First-principles data

Within r2SCAN, YPa$_{3}$N$_{4}$ (space group No. 129) is found to have an E$_{form}$ of -1.8 eV atom⁻¹. Within HSE06, Ba$_{2}$Ge$_{3}$SiO$_{10}$ (space group No. 7) is found to have an E$_{form}$ of -2.4 eV atom⁻¹. Within r2SCAN, PbSn$_{2}$O$_{6}$ (space group No. 136) is found to have an E$_{form}$ of -1.6 eV atom⁻¹. Within r2SCAN, ScZr2NbN4 (space group P63/mmc) is found to have an E$_{form}$ of -1.8 eV atom⁻¹. Within r2SCAN, K$_{2}$TlIn$_{9}$Ga$_{6}$O$_{24}$ (space group No. 12) is found to have an E$_{form}$ of -1.9 eV atom⁻¹. Within HSE06, R-Nb$_{2}$O$_{5}$ is found to have an E$_{form}$ of -2.8 eV atom⁻¹. As measured, Nb2O5 (phase not stated) has a formation enthalpy of -1896.5 kJ/mol. BaSr$_{2}$As$_{2}$S$_{6}$ (space group No. 9) was studied in optB86b-vdW, where its E$_{form}$ equals -1.3 eV atom⁻¹. Within r2SCAN, TaBC (space group No. 63) is found to have an E$_{form}$ of -0.3 eV atom⁻¹.